compound & space group & case & theory & remark & result \\
\hline
scandium zirconium phosphide (ScZr$_{2}$P) & Cmcm & - & PBEsol & - & electronic DOS in a window of about ±0.2 eV centered on the Fermi energy 0.936 states/eV per atom; isotropic shear modulus μ (Hill approximation) 47.94 GPa; aggregate Young's modulus Y (VRH) 125.2 GPa; Poisson's ratio (Hill) 0.306; polycrystalline longitudinal sound velocity 5.564 km s⁻¹; transverse elastic wave velocity in the polycrystal 2.940 km s⁻¹ \\
ScNi & Pm-3m & (110) surface, 8.8 Å film & HSE06 & - & electronic DOS in a window of about ±0.2 eV centered on the Fermi energy 0.437 states/eV per atom \\
(1 1 0)-oriented intermetallic RhPt$_{4}$Al$_{5}$ surface & P4/m & film 19.1 angstroms in thickness & optPBE-vdW & - & electronic DOS in a window of about ±0.2 eV centered on the Fermi energy 0.377 states/eV per atom \\
AlB2-type VB2 & P6/mmm & (10-11) surface, 3.9 Å film & PBEsol & - & electronic DOS in a window of about ±0.2 eV centered on the Fermi energy 0.344 states/eV per atom \\
(10$\bar{1}$0)-oriented intermetallic Nb$_{2}$PdAl$_{3}$ surface & P6$_{3}$/mmc & film 4.5 angstroms in thickness & PBEsol & - & electronic DOS in a window of about ±0.2 eV centered on the Fermi energy 0.944 states/eV per atom \\
CoNi3Cu2 & P4mm & (110) surface, 5.2 Å film & r²SCAN & doubtful & electronic DOS in a window of about ±0.2 eV centered on the Fermi energy 0.764 states/eV per atom; near-E$_{F}$ spin polarization -72.49 % \\
(11$\bar{2}$0)-oriented intermetallic VWAl surface & P3m1 & film 8.7 angstroms in thickness & PBEsol & - & electronic DOS in a window of about ±0.2 eV centered on the Fermi energy 0.979 states/eV per atom \\
(10$\bar{1}$0)-oriented intermetallic ScRuIn surface & P$\bar{6}$2m & film 10.9 angstroms in thickness & HSE06 & - & electronic DOS in a window of about ±0.2 eV centered on the Fermi energy 0.527 states/eV per atom \\
lanthanum cobalt platinum germanide (La$_{2}$CoPtGe$_{4}$) & Amm2 & (0 1 0)-oriented surface, film 4.3 angstroms in thickness & r²SCAN & - & electronic DOS in a window of about ±0.2 eV centered on the Fermi energy 0.563 states/eV per atom \\
(1 0 0)-oriented intermetallic NbSn$_{2}$ surface & I4/mcm & film 10.3 angstroms in thickness & PBEsol & - & electronic DOS in a window of about ±0.2 eV centered on the Fermi energy 0.908 states/eV per atom \\
(0 0 1)-oriented intermetallic AuZn surface & P2$_{1}$3 & film 5.0 angstroms in thickness & r²SCAN & doubtful & electronic DOS in a window of about ±0.2 eV centered on the Fermi energy 0.364 states/eV per atom \\
(10$\bar{1}$0)-oriented intermetallic Y$_{3}$Rh$_{2}$NiIn$_{3}$ surface & P$\bar{6}$2m & film 6.4 angstroms in thickness & HSE06 & - & electronic DOS in a window of about ±0.2 eV centered on the Fermi energy 0.493 states/eV per atom \\
intermetallic Sc$_{3}$CuAl$_{2}$ & - & (101) slab, ~12 Å slab cut parallel to {310} of the cubic parent structure, with In occupying the outermost Al sites & PBEsol & - & electronic DOS in a window of about ±0.2 eV centered on the Fermi energy 0.692 states/eV per atom \\
uranium copper germanide (UCuGe) & P$\bar{6}$m2 & (11$\bar{2}$0)-oriented surface, film 6.1 angstroms in thickness & r²SCAN & - & electronic DOS in a window of about ±0.2 eV centered on the Fermi energy 0.822 states/eV per atom; near-E$_{F}$ spin polarization 44.56 %; max. atomic spin moment m$_{s}$ 2.654 Bohr magnetons \\
HfAg & - & (001) film, about 13 Å thick, with Zr for the outermost Hf & HSE06 & - & electronic DOS in a window of about ±0.2 eV centered on the Fermi energy 0.803 states/eV per atom \\
TiNi3Zn2 & P4/mmm & (110) surface, 5.8 Å film & PBEsol & - & electronic DOS in a window of about ±0.2 eV centered on the Fermi energy 0.598 states/eV per atom \\